First-principles data

formula	space group	theory	formation energy per atom [eV per atom]
tetragonal BiGa₂S₄ (bismuth gallium sulfide)	P4/nnc	r2SCAN meta-GGA	-0.7
cubic TlMgF₃ (thallium magnesium fluoride)	Pm3̄m	r2SCAN+rVV10	-3.1